Computed values

Within r2SCAN+rVV10, the potassium barium telluride K₄Ba₇Te₈ (space group C2/m, No. 12) is found to have a net magnetic moment μ of 0.00 μB/atom.
BeAlON (space group P-3m1) was studied in DFT-r2SCAN, where its net magnetic moment μ equals 0.00 μB/atom.
NpSb (space group Fm-3m) was studied in DFT-PBE, where its net magnetic moment μ equals 1.99 μB/atom.
intermetallic YMnNi₄ (space group Cmmm, No. 65) was studied in DFT-r2SCAN, where its net magnetic moment μ equals 0.81 μB/atom.
Within DFT-HSE06, strontium nitride iodide (space group R-3m, No. 166) is found to have a net magnetic moment μ of 0.00 μB/atom.
Within DFT-r2SCAN, the lanthanum nickel boride LaNi₄B₄ (space group P4₂/n, No. 86) is found to have a net magnetic moment μ of 0.00 μB/atom.
the nickel tantalum selenide NiTa₂Se₄ (space group P-3m1, No. 164) was studied in r2SCAN+rVV10, where its net magnetic moment μ equals 0.00 μB/atom.
the rubidium cobalt hydride RbCoH₃ (space group Pm-3m, No. 221) was studied in DFT-r2SCAN, where its net magnetic moment μ equals 0.20 μB/atom.
Within DFT-r2SCAN, V4Al (space group Immm) is found to have a net magnetic moment μ of 0.00 μB/atom.
diiron carbide (space group Pnnm, No. 58) was studied in DFT-r2SCAN (remark: the magnetic order is undecided), where its net magnetic moment μ equals 1.28 μB/atom. When Fe2C (ε) is measured, the saturation moment per atom is 1.15 μB.
Within DFT-r2SCAN, TlSb₄F₁₃ (space group I-4, No. 82) is found to have a net magnetic moment μ of 0.00 μB/atom.
Within DFT-PBE, the titanium tantalum nitride TiTaN₂ (space group P6₃/mmc, No. 194) is found to have a net magnetic moment μ of 0.00 μB/atom.
Sr₃P₂S₈ (space group Cm, No. 8) was studied in r2SCAN+rVV10, where its net magnetic moment μ equals 0.00 μB/atom.
Within DFT-PBE, MgIn3 (space group Pmmn) is found to have a net magnetic moment μ of 0.00 μB/atom.
Within r2SCAN+rVV10, the copper magnesium manganese oxide Cu₂MgMn₃O₈ (space group R-3m, No. 166) is found to have a net magnetic moment μ of 0.64 μB/atom. As measured, CuMg0.5Mn1.5O4 (alloy, spinel, Fd-3m) has a saturation moment per atom of 0.399 μB (4.2 K, treated at 900 C in O2, furnace cooled).
Within DFT-r2SCAN, the thorium nickel carbide ThNiC (space group P4₂/mmc, No. 131) is found to have a net magnetic moment μ of 0.00 μB/atom.